Calculated properties

We ran PBEsol at r2SCAN's lattice on the point defect C_i in zinc blende gallium(III) arsenide (charge 0, Cs but nearly C2v symmetry, local vibrational mode: the highest of 2, mainly a stretch of As-C) (remark: the ground state's spin is unsure) and found that its harmonic frequency calculated in the 64-atom host supercell with one k-point is 788 cm⁻¹. When the reaction TaCl5 → TaCl4* + Cl* (dissociative adsorption) on clean monoclinic HfO2(-111) (1.31 nm² cell) is calculated with r2SCAN+rVV10 (remark: charges from the smooth valence density), the summed Bader charge of the atoms from the gas phase at the TS is -0.26 e and the net Bader charge on the gas-derived atoms with the products adsorbed is -0.37 e. When a 6-atom Pd cluster on a free monolayer of MoS2, with one top S in 16 missing (unreacted with the surface) is calculated with PBEsol (remark: the same calculation in r2SCAN+rVV10 missed its lab check; the flat form isn't level), the E(heaped or upright) − E(flat-lying) is -0.31 eV. We ran HSE06-D3(BJ)//r2SCAN+rVV10 on a neutral Si atom on C's site in H-saturated diamond(110) (1.07 nm² cell) (remark: r2SCAN+rVV10 missed its lab check) and found that its ΔE_seg, 5th atomic layer → surface layer (< 0 if favourable) is -1.87 eV, its segregation energy E(atomic layer 2) − E(atomic layer 5) is -0.76 eV, its segregation energy from the fifth to the third atomic layer (negative if favorable) is -0.18 eV and its E_seg, L5 → L4 (negative if favorable) is -0.04 eV. When vacant O site in amorphous In–Sn oxide (In:Sn = 5:1) (mean over 10 sites with 4 In around the O site, Fermi level at the conduction band minimum, against ½O2) is calculated with HSE06 (remark: a learned potential made the glass; not checked against measurements), the formation energy at charge +2 is 1.56 eV. When chlorine hopping between interstitial positions in diniobium nitride [P-31m, trigonal] (at rest Cl takes a site of N and pushes that atom out) is calculated with r2SCAN (remark: not checked against measurements; the lowest interstitial has a host atom off its site, which may take a high barrier to reach; in the undisturbed crystal it would dissolve less, bind to vacancies more strongly and perhaps move faster; the small cell strains the saddle, raising its energy; reaching this path from the most stable site may cost more), the energy barrier to diffusion parallel to the (001) plane uncorrected for zero-point vibrations is 0.97 eV and the ZPE-corrected diffusion barrier in the (001) plane is 0.96 eV. We ran transition-state theory with Eckart tunneling on PBE0-D3(BJ)//ωB97X-D3(BJ) on the protolytic elimination of HF from TaF5 + HBr to form TaBrF4 in the gas phase (remark: the same calculation in ωB97M-V missed its lab check on rates) and found that its log10 rate constant (cm3 molecule-1 s-1, 100 °C, high-P limit) is -16.0, its log10 rate constant (cm3 molecule-1 s-1, 200 °C, high-P limit) is -15.3, its log10 rate constant (cm3 molecule-1 s-1, 300 °C, high-P limit) is -14.9 and its log10 rate constant (cm3 molecule-1 s-1, 400 °C, high-P limit) is -14.5. When an isolated Nb adatom at a close-packed step edge of Rh(100) is calculated with RPBE (remark: the same calculation in r2SCAN+rVV10 missed its lab check on metal adatoms), the adsorption energy of the adatom attached to the step from the lower terrace, free-atom reference (negative = bound) is -7.451 eV. We ran r2SCAN+rVV10 on rescaled r2SCAN geometries on the point defect O_i in divanadium nitride [P-31m, trigonal] (most stable site, O taken from O2 gas) (remark: not checked against measurements) and found that its E_sol (no ZPE) is -2.53 eV and its solution energy E_sol with r²SCAN ZPE is -2.48 eV. When the etch step (*N)2(*NH)SiH + H2O(g) → (*N)2(*NH)Si(OH) + H2(g) (H2O replacing H) on β-Si3N4(0001) at 6.0 Si-H/nm² plus 6.0 NH/nm² (1.50 nm² cell) is calculated with rev-vdW-DF2//r2SCAN+rVV10 (remark: not checked against measurements), the adsorption energy E_ads before reaction (negative = exothermic) is -0.37 eV, the energy of the separated products relative to the separated reactants is -1.00 eV, the overall reaction energy at the best site identified (reactants and products both separated) is -1.12 eV, the reaction energy ΔE_r (free reactants to adsorbed products, desorption excluded) is -1.06 eV and the E_des of the gaseous product is 0.06 eV. When niobium hopping between interstitial positions in N6Ta5 [P63/mcm, hexagonal] is calculated with optB86b-vdW on r2SCAN geometries (remark: not checked against measurements; may be a little too low, as the path may rely on the cell's periodic images), the migration energy in the (001) plane is 4.23 eV, the upper bound on the migration barrier for three-dimensional diffusion is 6.56 eV and the transition-state solution energy of Nb, highest saddle, vs. elemental bulk Nb is 5.40 eV. We ran r2SCAN on an O atom (bonded to 1 In, 1 Ga and 1 Zn; 3.68 Å from the defect) at interstitial H (charge -1; as a hydroxyl; nearest metals Ga at 2.6 Å, Ga at 2.6 Å, Ga at 2.8 Å, Ga at 3.4 Å and Zn at 3.4 Å) in non-crystalline In–Ga–Zn oxide with [In]:[Ga]:[Zn] = 2:3:1 (remark: such values missed their lab check; a learned potential made the glass; it may ionize in a larger cell; metals trap two of the electrons, and in HSE06 such forms are almost never as stable as charge +1) and found that its ¹⁷O quadrupole coupling constant (C_Q) is 4.45 MHz and its EFG asymmetry parameter η is 0.23. When a single Co adatom on Al(111) with Mg in a quarter of its top layer is calculated with transition-state theory on RPBE with r2SCAN+rVV10's prefactor (remark: not checked against measurements; the adatom is metastable, as it's lower once it enters or rearranges the surface; functionals disagree on its spin; the added element's arrangement is assumed; the prefactor is assumed, and may be tenfold off; only a scale, as the barrier is under 3 kT), the rate constant k_ex(25 °C) per path for exchange with a surface atom is 2.8e+12 s⁻¹, the rate constant k_ex(100 °C) per path for exchange with a surface atom is 3.1e+12 s⁻¹, the rate constant k_ex(250 °C) per path for exchange with a surface atom is 3.4e+12 s⁻¹ and the rate constant k_ex(400 °C) per path for exchange with a surface atom is 3.7e+12 s⁻¹. When the reaction Ru(CH3C(CH)C(CH2)CH3)(CO)3* → Ru(CO)3* + CH3C(CH)C(CH2)CH3* on Ru(0001) is calculated with harmonic transition-state theory on optB88-vdW//rev-vdW-DF2 (remark: the same calculation in rev-vdW-DF2 missed its lab check on barriers; a ligand is bound by another atom than usual), the log10 of the reverse rate constant in s⁻¹ at 300 °C, per site at unit coverages is 8.8. We ran r2SCAN on Si3Ge in the P-4m2 structure with 6.25% substitution of Ge by Ti (7.5×10²⁰ cm⁻³) (ordered alloy, periodic array of neutral dopants, at the undoped r2SCAN lattice, no spin-orbit coupling) (remark: not checked against measurements) and found that its average energy above the valence band maximum of the Ti d level in the conduction band is 1.24 eV, its onset of the Ti d band within the conduction band, measured from the valence band top is 0.58 eV, its upper edge of the Ti d level in the conduction band relative to the VBM is 2.50 eV, its electron filling of the titanium d level resonant with the conduction band is 0.0 % and its Ti contribution to the Ti d-derived level in the conduction band is 54 %. We ran r2SCAN ΔSCF on HSE06 geometries on a Zn atom (bonded to 4 O at 1.96 to 2.08 Å; 2.0 Å from the defect's centre; 0.1 Å into the amorphous In3GaZn2O8 from the interface) at an O vacancy (charge +2; 0.4 Å into the amorphous HfO2 from the interface) in a stack of bilayer of a-HfO2 on top of a-In3GaZn2O8 (remark: atoms' shifts narrowly missed their lab check; one small model of the interface; includes a wider rearrangement of the stack; atoms move off their sites) and found that its Zn 2p binding energy shift with respect to the same atom without the defect is 0.44 eV. When layered hexagonal phase of AlN containing calcium at 16.7% and hafnium at 16.7% of the cation sites, constrained to stay flat (clamped to the wurtzite phase's (0001) plane at +1% biaxial strain, one quasi-random Al32Ca8Hf8N48 cell) is calculated with r2SCAN+rVV10 (remark: the same calculation in HSE06 missed its lab check), the calculated band gap E_g (counting any defect levels) is 1.19 eV. We ran HSE06 + one-dimensional multiphonon theory on the point defect Cr_Si in sinoite (disilicon dinitride oxide) (net spin 2 μB at charge 0 and 3 μB at charge -1) (remark: other routes probably dominate; such values missed their lab check badly, and real capture can be far faster) and found that its direct NMP hole capture cross section, 300 K, charge state -1 is 2.8e-22 cm², its direct NMP hole capture cross section, 150 K, charge state -1 is 1.3e-22 cm², its direct NMP hole capture cross section, 450 K, charge state -1 is 1.2e-21 cm², its direct multiphonon rate coefficient for hole capture at T = 300 K into the defect with initial charge q = -1 is 2.2e-15 cm³/s and its E_a(σ_p) near 300 K, q = -1 before capture is 0.07 eV. We ran r2SCAN+rVV10 on the ligand transfer F* + SiCl(CH3)3 → Cl* + SiF(CH3)3, which hands Cl to a top In atom (originally bonded to 6 F) on InF3(01-12) facet (1.17 nm² cell) and found that its Cl-In separation at the saddle point (bond formed in the reaction) is 2.49 angstrom, its Si-F separation at the saddle point (bond formed in the reaction) is 2.01 angstrom, its interatomic Si-Cl distance in the activated complex (bond cleaved by the reaction) is 2.36 angstrom, its F–In distance at the saddle point, shorter of two bonds broken by the reaction is 2.05 angstrom, its F-In interatomic distance at the saddle point, longer of two bonds the reaction breaks is 3.35 angstrom and its lower bound on the imaginary frequency of the first-order saddle point is 64 cm⁻¹. We ran r2SCAN-D4//ωB97X-D3(BJ) on the gas-phase ion-pair formation e⁻ + AlCl2(NMe2) → AlCl2⁻ + NMe2⁺ (rearranged) + e⁻ (remark: not checked against measurements) and found that its thermodynamic threshold (T = 0 K) is 7.59 eV. We ran r2SCAN on an isolated 1.76 nm thick (0001) slab of niobium disilicide [P6222, hexagonal] (8 atomic layers) and found that its relaxed interlayer distance between layers 1 and 2 from the top is 2.191 angstrom, its relaxed interlayer distance between layers 2 and 3 from the top is 2.202 angstrom and its relaxed interlayer distance between layers 3 and 4 from the top is 2.195 angstrom. When the gas-phase dissociative electron attachment e⁻ + BCpMe2 → BCpMe⁻ + CH3 is calculated with CCSD(T)//ωB97X-D3(BJ) (remark: not checked against measurements), the thermodynamic threshold (T = 0 K) is 2.93 eV. When an ordered alloy formed by replacing 1 out of every 8 In atoms with Sn in indium(III) phosphide [F-43m, cubic] (neutral In7SnP8 cell of symmetry F-43m, in tension along [111], other stresses relaxed) is calculated with r2SCAN, the true stress at 1% elongation is 0.65 GPa, the true stress at 2.5% elongation is 1.84 GPa, the true stress at 5% elongation is 4.01 GPa, the true stress at 7.5% elongation is 6.15 GPa, the true stress at 10% elongation is 8.10 GPa and the true stress at 12.5% elongation is 9.71 GPa. When an O atom (bonded to 2 Si at 1.61 to 1.67 Å with an angle of 134°; 3.0 Å from the defect's centre; 1.4 Å into the amorphous SiO2 from the interface) at a Si dangling bond (backed by three Si, a centre of the Pb family) with B in place of the Si (charge -1; spin moment 1 μB; 1.1 Å into the Si from the interface) in a stack of SiO2/Si(001) (model 3) is calculated with HSE06 (remark: one small model of the interface), the IAO partial charge on O in the ground state is -0.91 e.